Simulation summary

We ran DFT (r2SCAN) on Ga4 In1 Ir5 (P4/mmm) and found that its nearest-neighbour bond length d(Ir–Ga) is 2.56 Å and its nearest-neighbour bond length d(Ir–In) is 2.88 Å.
We ran r2SCAN+rVV10 on C₇H₁₂AgBrN₂O₇S (P-1) and found that its nearest-neighbour bond length d(O–H) is 0.97 Å, its nearest-neighbour bond length d(N–H) is 1.02 Å, its nearest-neighbour bond length d(C–H) is 1.08 Å, its nearest-neighbour bond length d(C–O) is 1.26 Å, its smallest carbon–carbon separation d_min is 1.38 Å and its nearest-neighbour bond length d(O–S) is 1.46 Å.
We ran r2SCAN+rVV10 on Cr1 K3 S4 (Fmm2) and found that its nearest-neighbour bond length d(Cr–S) is 2.12 Å and its nearest-neighbour bond length d(K–S) is 3.06 Å.
We ran DFT (r2SCAN) on Lu1 Si1 Ti1 (P4/nmm) and found that its nearest-neighbour bond length d(Ti–Si) is 2.70 Å and its nearest-neighbour bond length d(Lu–Si) is 2.90 Å.
We ran r2SCAN+U on Ge1 Mn3 O4 (Pmn2₁) and found that its nearest-neighbour bond length d(Mn–O) is 1.93 Å and its nearest-neighbour bond length d(Ge–O) is 1.94 Å.
When Li1 Pa2 Rb1 Te5 (I4/mcm) is calculated with r2SCAN+rVV10, the nearest-neighbour bond length d(Li–Te) is 2.68 Å, the nearest-neighbour bond length d(Pa–Te) is 3.10 Å and the nearest-neighbour bond length d(Rb–Te) is 3.78 Å.
We ran DFT (r2SCAN) on In1 La2 Sn5 (Pbam) and found that its nearest-neighbour bond length d(In–Sn) is 3.35 Å and its nearest-neighbour bond length d(La–Sn) is 3.37 Å.
We ran r2SCAN+rVV10 on C₁₁H₁₄N₄O₉Zn (P-1) and found that its nearest-neighbour bond length d(O–H) is 0.97 Å, its nearest-neighbour bond length d(N–H) is 1.01 Å, its nearest-neighbour bond length d(C–H) is 1.08 Å, its nearest-neighbour bond length d(C–O) is 1.23 Å, its nearest-neighbour bond length d(C–N) is 1.31 Å and its smallest carbon–carbon separation d_min is 1.39 Å.
When Ga1 La1 Mg2 Sn1 (I4mm) is calculated with DFT (r2SCAN), the nearest-neighbour bond length d(Ga–Sn) is 2.66 Å, the nearest-neighbour bond length d(Mg–Ga) is 2.74 Å and the nearest-neighbour bond length d(La–Sn) is 3.45 Å.
When Ge4 La3 Mg7 (C2/m) is calculated with DFT (r2SCAN), the nearest-neighbour bond length d(Mg–Ge) is 2.71 Å and the nearest-neighbour bond length d(La–Ge) is 3.25 Å.
We ran DFT (r2SCAN) on Ga2 Ir2 Pd1 Zn1 Zr3 (Amm2) and found that its nearest-neighbour bond length d(Pd–Ga) is 2.57 Å, its nearest-neighbour bond length d(Pd–Zn) is 2.61 Å, its nearest-neighbour bond length d(Ir–Ga) is 2.67 Å and its nearest-neighbour bond length d(Zr–Ir) is 2.78 Å.
We ran DFT (r2SCAN) on Pt4 Sc3 Zn4 (Immm) and found that its nearest-neighbour bond length d(Pt–Zn) is 2.50 Å and its nearest-neighbour bond length d(Sc–Pt) is 2.81 Å.
When Li4NiNbO6 (C2) is calculated with r2SCAN+U, the nearest-neighbour bond length d(Ni–O) is 1.88 Å, the nearest-neighbour bond length d(Nb–O) is 1.96 Å and the nearest-neighbour bond length d(Li–O) is 2.02 Å.
When C1 P1 Sb2 Ti4 (P-3m1) is calculated with DFT (r2SCAN), the nearest-neighbour bond length d(Ti–C) is 2.23 Å, the nearest-neighbour bond length d(Ti–P) is 2.40 Å and the nearest-neighbour bond length d(Ti–Sb) is 2.81 Å.
When Ag2 Br8 Pu1 (C2/m) is calculated with r2SCAN+rVV10, the smallest bromine–bromine separation d_min is 2.36 Å, the nearest-neighbour bond length d(Ag–Br) is 2.61 Å and the nearest-neighbour bond length d(Pu–Br) is 2.76 Å.
When Al1 Bi1 Ga1 (P2₁/m) is calculated with DFT (r2SCAN), the smallest gallium–gallium separation d_min is 2.64 Å, the nearest-neighbour bond length d(Ga–Al) is 2.67 Å and the nearest-neighbour bond length d(Ga–Bi) is 2.89 Å.
When Ba1 Ce1 O5 Ti2 (P4/mmm) is calculated with r2SCAN+U, the nearest-neighbour bond length d(Ti–O) is 1.99 Å, the nearest-neighbour bond length d(Ce–O) is 2.60 Å and the nearest-neighbour bond length d(Ba–O) is 2.81 Å.
When Rh3 Si2 Zn2 (R-3m) is calculated with DFT (r2SCAN), the nearest-neighbour bond length d(Rh–Si) is 2.39 Å and the nearest-neighbour bond length d(Rh–Zn) is 2.60 Å.
When Ce3 Cl1 S8 Si2 (C2/c) is calculated with DFT (r2SCAN), the nearest-neighbour bond length d(Si–S) is 2.11 Å, the nearest-neighbour bond length d(Ce–S) is 2.89 Å and the nearest-neighbour bond length d(Ce–Cl) is 2.92 Å.
We ran r2SCAN+rVV10 on C₂₀H₂₀AsF₆O₄S₈ (P-1) and found that its nearest-neighbour bond length d(C–H) is 1.08 Å, its nearest-neighbour bond length d(C–O) is 1.34 Å, its smallest carbon–carbon separation d_min is 1.35 Å, its nearest-neighbour bond length d(C–S) is 1.73 Å and its nearest-neighbour bond length d(As–F) is 1.74 Å.
We ran r2SCAN+rVV10 on C₉H₉Cl₃ (P-1) and found that its nearest-neighbour bond length d(C–H) is 1.09 Å, its smallest carbon–carbon separation d_min is 1.39 Å and its nearest-neighbour bond length d(C–Cl) is 1.74 Å.
We ran r2SCAN+rVV10 on P1 Sb4 Te7 (P-3m1) and found that its nearest-neighbour bond length d(P–Te) is 2.89 Å and its nearest-neighbour bond length d(Sb–Te) is 2.99 Å.
When Gd3 Lu13 O24 (C2) is calculated with DFT (r2SCAN), the nearest-neighbour bond length d(Lu–O) is 2.19 Å and the nearest-neighbour bond length d(Gd–O) is 2.25 Å.
We ran r2SCAN+rVV10 on Br3 Ca3 P1 (I4₁32) and found that its nearest-neighbour bond length d(Ca–P) is 2.82 Å and its nearest-neighbour bond length d(Ca–Br) is 2.96 Å.
When Eu3 In1 O6 (Cmc2₁) is calculated with DFT (r2SCAN), the nearest-neighbour bond length d(In–O) is 2.02 Å and the nearest-neighbour bond length d(Eu–O) is 2.27 Å.
When B2 Co1 Fe5 Sc2 (P4/mbm) is calculated with DFT (r2SCAN), the nearest-neighbour bond length d(Fe–B) is 2.16 Å, the nearest-neighbour bond length d(Fe–Co) is 2.46 Å and the nearest-neighbour bond length d(Sc–B) is 2.53 Å.
When Pa3 Rb4 Sc1 Te8 (R-3m) is calculated with r2SCAN+rVV10, the nearest-neighbour bond length d(Sc–Te) is 3.00 Å, the nearest-neighbour bond length d(Pa–Te) is 3.13 Å and the nearest-neighbour bond length d(Rb–Te) is 3.55 Å.
When MnH2Cl4 (C2/m) is calculated with r2SCAN+U+rVV10, the nearest-neighbour bond length d(H–Cl) is 1.33 Å and the nearest-neighbour bond length d(Mn–Cl) is 2.50 Å.
When Au3 Ba2 Zn2 (Cmcm) is calculated with DFT (r2SCAN), the nearest-neighbour bond length d(Au–Zn) is 2.67 Å and the nearest-neighbour bond length d(Ba–Au) is 3.32 Å.
We ran DFT (r2SCAN) on Cu4 S1 Te3 (Pmn2₁) and found that its nearest-neighbour bond length d(Cu–S) is 2.22 Å and its nearest-neighbour bond length d(Cu–Te) is 2.53 Å.
When KCN (R3m) is calculated with DFT (r2SCAN), the nearest-neighbour bond length d(C–N) is 1.17 Å and the nearest-neighbour bond length d(K–N) is 2.86 Å.
When Ni4 Pu1 (C2/m) is calculated with DFT (r2SCAN), the smallest nickel–nickel separation d_min is 2.41 Å and the nearest-neighbour bond length d(Pu–Ni) is 2.77 Å.